Relaxed structures from a DFT study of interstitial Li at the P core of the Lomer edge dislocation in InP (F-43m)

They can include metastable forms and reference structures, such as a clean host or a free molecule. Learned potentials proposed many of the starting structures, and made any amorphous part.

The defect in the dipole's cell (In280LiP280, net moment 0.7 μB), relaxed in r2SCAN:
561
Lattice="20.6708 -20.9767 -2.0937 20.6722 20.9767 2.0832 0 0 16.707" pbc="T T T"
In 20.715 -18.745 0.015
P 22.873 -17.259 -0.009
P 18.736 -17.205 -0.012
In 21.266 -12.765 -0.003
In 25.399 -12.8 -0.004
In 17.205 -12.641 -0.002
In 13.128 -12.446 -0.004
P 27.555 -11.352 -0.007
P 23.35 -11.26 -0.006
P 19.282 -11.201 -0.005
P 11.018 -11.094 -0.003
P 15.228 -11.096 -0.004
In 8.951 -6.917 -0.002
In 13.093 -6.916 -0.003
In 17.189 -6.832 -0.004
In 21.202 -6.74 -0.005
In 25.359 -6.735 -0.007
In 29.581 -6.66 -0.007
In 33.791 -6.659 -0.01
P 11.021 -5.535 -0.003
P 6.931 -5.433 -0.001
P 15.111 -5.435 -0.004
P 19.126 -5.229 -0.005
P 23.238 -5.225 -0.006
P 27.416 -5.176 -0.007
P 35.97 -5.175 -0.009
P 31.688 -5.07 -0.007
In 9.66 -1.225 0
In 12.398 -1.228 -0.004
In 1.619 -0.759 0.041
In 5.745 -0.848 0.005
In 16.322 -0.849 -0.004
In 20.475 -0.767 -0.005
In 24.683 -0.734 -0.006
In 34.395 -0.652 -0.002
In 28.952 -0.647 -0.007
In 38.609 -0.738 0.071
P 20.239 -20.211 2.082
In 23.128 -15.78 2.085
In 19.009 -15.737 2.083
P 25.283 -14.314 2.081
P 21.116 -14.247 2.082
P 17.118 -14.083 2.082
In 19.297 -9.753 2.084
In 23.366 -9.756 2.083
In 27.548 -9.801 2.082
In 11.02 -9.69 2.085
In 15.217 -9.692 2.086
P 8.919 -8.322 2.086
P 13.12 -8.323 2.085
P 17.271 -8.254 2.084
P 25.453 -8.256 2.082
P 21.314 -8.22 2.083
P 29.618 -8.215 2.081
In 11.022 -4.128 2.086
In 7.069 -4.018 2.088
In 14.982 -4.018 2.085
In 18.898 -3.765 2.083
In 23.015 -3.738 2.082
In 27.26 -3.661 2.082
In 36.092 -3.673 2.09
In 31.676 -3.518 2.083
P 9.073 -2.575 2.087
P 12.973 -2.58 2.085
P 5.26 -2.277 2.09
P 16.789 -2.281 2.084
P 20.88 -2.22 2.083
P 25.043 -2.206 2.082
P 38.327 -2.231 2.115
P 29.356 -2.111 2.081
P 34.008 -2.115 2.085
In 8.517 2.009 2.089
In 13.543 2.004 2.085
In 4.231 2.188 2.098
In 17.832 2.18 2.084
In 22.01 2.213 2.083
In 26.093 2.255 2.083
In 37.284 2.267 2.092
In 29.911 2.759 2.084
In 33.464 2.759 2.081
P 11.025 3.206 2.086
P 6.47 3.613 2.088
P 15.585 3.609 2.085
P 19.853 3.716 2.084
P 23.979 3.773 2.083
P 27.804 4.074 2.083
P 35.57 4.079 2.081
P 31.689 4.473 2.081
In 8.945 8.008 2.087
In 13.098 8.005 2.086
In 17.317 8.168 2.085
In 21.45 8.202 2.083
In 25.506 8.33 2.083
In 29.582 8.53 2.081
P 11.023 9.602 2.086
P 15.161 9.622 2.086
P 19.365 9.713 2.084
P 23.43 9.774 2.083
P 27.481 9.88 2.082
In 25.529 14.142 2.084
In 17.345 14.228 2.087
In 21.517 14.225 2.085
P 19.475 15.738 2.098
P 23.588 15.75 2.087
In 20.71 -18.755 4.171
P 22.868 -17.26 4.17
P 18.736 -17.203 4.172
In 21.266 -12.769 4.171
In 25.397 -12.804 4.17
In 17.209 -12.647 4.171
In 13.127 -12.443 4.173
P 27.553 -11.354 4.169
P 23.349 -11.262 4.17
P 19.283 -11.203 4.171
P 11.018 -11.093 4.174
P 15.232 -11.1 4.173
In 8.951 -6.918 4.175
In 13.093 -6.916 4.173
In 17.19 -6.832 4.172
In 21.202 -6.739 4.171
In 25.359 -6.735 4.17
In 29.581 -6.659 4.17
In 33.788 -6.663 4.171
P 11.021 -5.535 4.174
P 6.932 -5.434 4.176
P 15.111 -5.435 4.173
P 19.126 -5.228 4.172
P 23.237 -5.225 4.171
P 27.415 -5.176 4.17
P 35.961 -5.184 4.174
P 31.686 -5.071 4.17
In 9.658 -1.225 4.176
In 12.396 -1.228 4.173
In 1.583 -0.761 4.186
In 5.737 -0.845 4.178
In 16.321 -0.848 4.173
In 20.475 -0.766 4.172
In 24.684 -0.734 4.171
In 38.696 -0.725 4.181
In 28.954 -0.647 4.17
In 34.416 -0.648 4.171
P 7.942 0.619 4.176
P 14.11 0.615 4.173
P 3.765 0.739 4.178
P 18.29 0.736 4.172
P 22.482 0.769 4.172
P 26.692 0.836 4.17
P 36.69 0.838 4.17
P 30.572 1.377 4.17
P 32.806 1.378 4.168
In 11.024 4.802 4.175
In 6.66 5.106 4.177
In 15.39 5.101 4.173
In 19.59 5.19 4.173
In 23.708 5.236 4.171
In 27.693 5.507 4.171
In 35.686 5.512 4.17
In 31.69 5.827 4.169
P 8.924 6.441 4.175
P 13.124 6.439 4.174
P 17.434 6.661 4.173
P 21.6 6.729 4.172
P 25.594 6.897 4.171
P 29.585 7.138 4.169
P 33.794 7.14 4.169
In 11.02 11.165 4.173
In 15.161 11.171 4.175
In 19.348 11.214 4.173
In 23.419 11.218 4.172
In 27.497 11.283 4.17
P 17.26 12.716 4.176
P 25.441 12.723 4.171
P 13.094 12.764 4.173
P 21.401 12.755 4.174
In 19.704 17.235 4.178
In 23.828 17.212 4.177
P 21.839 18.756 4.182
P 20.239 -20.211 6.26
In 23.128 -15.78 6.256
In 19.009 -15.737 6.26
P 25.283 -14.314 6.258
P 21.116 -14.247 6.26
P 17.118 -14.083 6.261
In 19.296 -9.753 6.259
In 23.366 -9.756 6.258
In 27.547 -9.802 6.257
In 11.02 -9.69 6.263
In 15.217 -9.692 6.259
P 8.92 -8.323 6.263
P 13.12 -8.323 6.261
P 17.271 -8.255 6.26
P 25.453 -8.256 6.258
P 21.314 -8.22 6.259
P 29.617 -8.215 6.257
In 11.022 -4.128 6.263
In 7.067 -4.017 6.263
In 14.982 -4.018 6.261
In 18.899 -3.765 6.26
In 23.015 -3.738 6.259
In 27.261 -3.661 6.258
In 36.11 -3.661 6.256
In 31.681 -3.516 6.257
P 9.073 -2.576 6.263
P 12.973 -2.58 6.261
P 5.259 -2.278 6.264
P 16.79 -2.281 6.261
P 20.88 -2.22 6.26
P 25.044 -2.206 6.259
P 38.34 -2.21 6.255
P 29.357 -2.111 6.257
P 34.016 -2.114 6.257
In 8.515 2.009 6.263
In 13.542 2.005 6.261
In 4.224 2.187 6.265
In 17.832 2.18 6.26
In 22.01 2.213 6.26
In 26.094 2.254 6.259
In 37.289 2.261 6.255
In 29.913 2.758 6.258
In 33.466 2.76 6.256
P 11.025 3.206 6.262
P 6.467 3.612 6.264
P 15.585 3.609 6.261
P 19.853 3.716 6.261
P 23.98 3.773 6.26
P 27.806 4.073 6.259
P 35.574 4.074 6.255
P 31.69 4.473 6.257
In 8.945 8.008 6.262
In 13.099 8.005 6.262
In 17.317 8.169 6.261
In 21.45 8.202 6.26
In 25.506 8.33 6.26
In 29.582 8.53 6.258
P 11.022 9.602 6.261
P 15.161 9.622 6.263
P 19.365 9.714 6.261
P 23.43 9.774 6.26
P 27.481 9.88 6.258
In 25.529 14.143 6.26
In 17.351 14.238 6.262
In 21.514 14.234 6.261
P 23.59 15.748 6.261
P 19.478 15.75 6.262
In 20.716 -18.746 8.328
P 22.873 -17.259 8.35
In 21.266 -12.765 8.345
In 25.399 -12.8 8.343
In 17.205 -12.641 8.346
P 27.555 -11.352 8.345
P 23.35 -11.26 8.347
P 19.282 -11.201 8.348
P 15.228 -11.096 8.349
In 13.093 -6.917 8.35
In 17.19 -6.832 8.349
In 21.202 -6.74 8.347
In 25.359 -6.735 8.346
In 29.58 -6.66 8.345
In 33.788 -6.663 8.343
P 15.111 -5.435 8.349
P 19.126 -5.229 8.348
P 23.237 -5.225 8.347
P 27.415 -5.176 8.346
P 35.961 -5.185 8.338
P 31.686 -5.071 8.344
In 12.396 -1.228 8.35
In 1.583 -0.761 8.344
In 5.737 -0.845 8.349
In 16.321 -0.848 8.349
In 20.475 -0.766 8.348
In 24.684 -0.734 8.348
In 38.696 -0.725 8.328
In 28.954 -0.647 8.345
In 34.416 -0.648 8.342
P 14.11 0.615 8.35
P 18.29 0.736 8.349
P 22.482 0.769 8.348
P 26.692 0.836 8.347
P 36.69 0.837 8.341
P 30.572 1.377 8.347
P 32.806 1.378 8.343
In 15.39 5.101 8.35
In 19.59 5.19 8.349
In 23.708 5.236 8.348
In 27.693 5.507 8.347
In 35.685 5.513 8.341
In 31.69 5.828 8.345
P 17.434 6.662 8.35
P 21.6 6.729 8.348
P 25.595 6.897 8.348
P 29.585 7.138 8.346
P 33.794 7.14 8.344
In 19.348 11.215 8.349
In 23.418 11.22 8.348
In 27.497 11.283 8.347
P 17.261 12.719 8.35
P 25.442 12.723 8.347
P 21.4 12.756 8.348
In 19.701 17.239 8.349
In 23.824 17.213 8.348
P 21.839 18.756 8.348
P 18.737 -17.206 8.355
In 13.128 -12.446 8.351
P 11.019 -11.094 8.351
In 8.951 -6.917 8.351
P 11.021 -5.536 8.351
P 6.932 -5.434 8.351
In 9.658 -1.225 8.351
P 7.942 0.619 8.351
P 3.764 0.738 8.351
In 11.024 4.802 8.35
In 6.66 5.106 8.35
P 8.924 6.442 8.351
P 13.124 6.439 8.35
In 11.017 11.163 8.351
In 15.163 11.172 8.35
P 13.091 12.759 8.351
P 20.226 -20.213 10.447
In 23.134 -15.766 10.427
In 19.006 -15.722 10.431
P 25.289 -14.308 10.433
P 21.117 -14.241 10.436
P 17.112 -14.075 10.436
In 19.296 -9.752 10.436
In 23.366 -9.755 10.435
In 27.548 -9.801 10.434
In 11.02 -9.69 10.439
In 15.216 -9.691 10.437
P 8.919 -8.322 10.44
P 13.12 -8.322 10.438
P 17.271 -8.254 10.437
P 25.454 -8.256 10.435
P 21.314 -8.219 10.436
P 29.618 -8.214 10.434
In 11.022 -4.128 10.439
In 7.068 -4.018 10.439
In 14.982 -4.018 10.438
In 18.898 -3.765 10.437
In 23.015 -3.738 10.436
In 27.26 -3.662 10.435
In 36.092 -3.673 10.422
In 31.676 -3.518 10.431
P 9.073 -2.575 10.44
P 12.973 -2.58 10.438
P 5.259 -2.277 10.438
P 16.789 -2.281 10.438
P 20.88 -2.22 10.437
P 25.043 -2.206 10.436
P 38.327 -2.231 10.394
P 29.355 -2.111 10.434
P 34.008 -2.115 10.428
In 8.517 2.009 10.438
In 13.543 2.004 10.438
In 4.231 2.188 10.432
In 17.832 2.18 10.437
In 22.01 2.213 10.437
In 26.094 2.255 10.435
In 37.283 2.267 10.418
In 29.911 2.759 10.433
In 33.464 2.759 10.431
P 11.025 3.206 10.439
P 6.47 3.613 10.439
P 15.585 3.609 10.438
P 19.853 3.716 10.438
P 23.979 3.773 10.436
P 27.805 4.074 10.435
P 35.57 4.079 10.43
P 31.689 4.474 10.434
In 8.945 8.008 10.439
In 13.099 8.005 10.439
In 17.317 8.168 10.438
In 21.45 8.202 10.436
In 25.506 8.33 10.436
In 29.582 8.53 10.435
P 11.022 9.602 10.44
P 15.161 9.622 10.438
P 19.365 9.714 10.437
P 23.43 9.774 10.435
P 27.481 9.88 10.435
In 25.529 14.143 10.435
In 17.351 14.238 10.437
In 21.514 14.234 10.435
P 23.59 15.748 10.434
P 19.477 15.75 10.436
In 38.608 -0.737 12.438
In 20.727 -18.675 12.524
P 18.721 -17.185 12.525
P 22.893 -17.238 12.524
In 21.267 -12.764 12.525
In 25.399 -12.799 12.523
In 17.206 -12.641 12.525
In 13.127 -12.445 12.527
P 27.555 -11.351 12.523
P 23.351 -11.259 12.524
P 19.282 -11.2 12.525
P 11.018 -11.093 12.528
P 15.228 -11.096 12.526
In 8.951 -6.917 12.528
In 13.092 -6.916 12.527
In 17.189 -6.832 12.526
In 21.202 -6.74 12.524
In 25.359 -6.735 12.523
In 29.581 -6.66 12.522
In 33.791 -6.659 12.524
P 11.02 -5.535 12.528
P 6.931 -5.433 12.528
P 15.111 -5.435 12.526
P 19.126 -5.229 12.525
P 23.238 -5.225 12.524
P 27.416 -5.176 12.524
P 35.971 -5.175 12.521
P 31.688 -5.07 12.521
In 9.66 -1.225 12.527
In 12.398 -1.228 12.526
In 1.619 -0.759 12.488
In 5.745 -0.848 12.522
In 16.322 -0.849 12.526
In 20.475 -0.767 12.525
In 24.683 -0.734 12.525
In 34.395 -0.652 12.516
In 28.952 -0.647 12.523
P 7.944 0.619 12.528
P 14.111 0.615 12.526
P 3.776 0.745 12.527
P 18.29 0.736 12.525
P 22.482 0.769 12.525
P 26.69 0.836 12.524
P 36.655 0.858 12.514
P 30.567 1.379 12.523
P 32.799 1.38 12.52
In 11.024 4.801 12.527
In 6.661 5.106 12.527
In 15.39 5.101 12.526
In 19.59 5.19 12.526
In 23.707 5.236 12.524
In 27.693 5.508 12.523
In 35.686 5.51 12.521
In 31.689 5.827 12.522
P 8.924 6.441 12.528
P 13.124 6.439 12.527
P 17.434 6.662 12.526
P 21.6 6.729 12.525
P 25.594 6.898 12.524
P 29.585 7.138 12.523
P 33.794 7.138 12.522
In 11.02 11.165 12.528
In 15.161 11.171 12.526
In 19.348 11.214 12.525
In 23.419 11.218 12.524
In 27.497 11.283 12.524
P 17.26 12.716 12.523
P 25.441 12.723 12.523
P 13.094 12.764 12.528
P 21.401 12.754 12.522
In 19.703 17.235 12.521
In 23.828 17.212 12.518
P 21.839 18.756 12.514
P 20.226 -20.213 14.601
In 23.134 -15.766 14.62
In 19.006 -15.721 14.619
P 25.289 -14.308 14.613
P 21.117 -14.241 14.614
P 17.112 -14.075 14.615
In 19.296 -9.752 14.614
In 23.366 -9.755 14.613
In 27.548 -9.801 14.611
In 11.02 -9.69 14.616
In 15.216 -9.691 14.615
P 8.919 -8.322 14.617
P 13.12 -8.322 14.615
P 17.271 -8.254 14.614
P 25.454 -8.256 14.612
P 21.314 -8.219 14.613
P 29.618 -8.214 14.611
In 11.023 -4.128 14.616
In 7.074 -4.018 14.617
In 14.983 -4.018 14.615
In 18.899 -3.765 14.614
In 23.015 -3.738 14.613
In 27.261 -3.661 14.612
In 36.105 -3.665 14.61
In 31.678 -3.52 14.611
P 9.075 -2.573 14.617
P 12.973 -2.58 14.615
P 5.267 -2.273 14.617
P 16.79 -2.281 14.615
P 20.88 -2.22 14.613
P 25.043 -2.205 14.613
P 38.39 -2.175 14.608
P 29.357 -2.11 14.611
P 34.02 -2.111 14.61
Li 40.67 -0.664 14.608
In 8.518 2.008 14.617
In 13.543 2.004 14.615
In 4.234 2.187 14.618
In 17.832 2.18 14.614
In 22.01 2.213 14.613
In 26.093 2.255 14.612
In 37.288 2.256 14.61
In 29.91 2.761 14.612
In 33.464 2.758 14.609
P 11.025 3.206 14.616
P 6.471 3.613 14.617
P 15.585 3.609 14.615
P 19.853 3.716 14.614
P 23.979 3.773 14.613
P 27.804 4.075 14.612
P 35.575 4.071 14.609
P 31.689 4.473 14.611
In 8.945 8.008 14.616
In 13.098 8.005 14.616
In 17.317 8.168 14.615
In 21.45 8.202 14.613
In 25.506 8.33 14.613
In 29.581 8.53 14.612
P 11.023 9.602 14.616
P 15.16 9.622 14.615
P 19.365 9.713 14.614
P 23.43 9.774 14.613
P 27.48 9.88 14.612
In 25.529 14.142 14.611
In 17.346 14.228 14.613
In 21.517 14.224 14.612
P 19.475 15.738 14.6
P 23.587 15.75 14.608
P 7.944 0.62 16.706
P 14.111 0.615 16.704
P 3.777 0.745 16.71
P 18.29 0.737 16.702
P 22.482 0.769 16.702
P 26.69 0.836 16.701
P 36.656 0.857 16.705
P 30.567 1.379 16.701
P 32.799 1.38 16.699
In 11.024 4.801 16.705
In 6.661 5.106 16.707
In 15.39 5.1 16.703
In 19.59 5.19 16.703
In 23.707 5.236 16.702
In 27.693 5.508 16.701
In 35.686 5.51 16.697
In 31.689 5.827 16.699
P 8.924 6.442 16.705
P 13.124 6.439 16.704
P 17.434 6.661 16.703
P 21.6 6.729 16.702
P 25.594 6.897 16.701
P 29.585 7.138 16.7
P 33.794 7.138 16.698
In 11.019 11.164 16.704
In 15.16 11.169 16.704
In 19.347 11.211 16.703
In 23.42 11.218 16.701
In 27.496 11.284 16.7
P 17.259 12.715 16.703
P 25.44 12.724 16.701
P 13.094 12.762 16.704
P 21.399 12.754 16.702
In 19.705 17.172 16.703
In 23.87 17.184 16.701
P 21.868 18.743 16.702
